Calculated properties

With HSE06, we obtain for LaAg3O4 in Pm-3n a computed bandgap of 0.00 eV.

Calculations on cubic AgBGe₄N₄ in P4̄3m with PBEsol+D3(BJ) yield a computed bandgap of 0.97 eV.

Calculations on Rh8Cu in I4/mmm (+3% shear strain between [001] and [100]) with PBEsol yield a computed bandgap of 0.00 eV.

With HSE06, we obtain for tetragonal La₈O₈Te₃S in P4/mmm a computed bandgap of 2.92 eV.

With HSE06, we obtain for tetragonal VMnAl₂ in P4/mmm (+3% biaxial strain in the (001) plane) a computed bandgap of 0.00 eV.

With MGGAC, we obtain for rhombohedral Y₂Ga₂Se in R3̄m (+1.5% biaxial strain in the (0001) plane) a computed bandgap of 0.00 eV.

Calculations on rhombohedral Ca₄N₂HBr in R3̄m with SCAN yield a computed bandgap of 2.56 eV.

With HSE06, we obtain for orthorhombic Sb₇GaP₂As₆ in Pmm2 (on the lattice of In7GaP2As6) a computed bandgap of 0.00 eV.

With HSE06, we obtain for tetragonal Sc₃Au₂Ga in P4/mmm a computed bandgap of 0.00 eV.

With r2SCAN, we obtain for rhombohedral ordered CdS₀.₅Se₀.₅ in R3̄m (+3% shear strain between [1-100] and [11-20]) (remark: doubtful: the gap is so narrow that the bands may be crossed or inverted) a computed bandgap of 0.11 eV.

Calculations on monoclinic Mg₂Be₂Zn₃S₇ in Cm with HSE06 yield a computed bandgap of 4.16 eV.

Calculations on Hf3GeN2 in P63/mmc with r²SCAN+rVV10 yield a computed bandgap of 0.00 eV.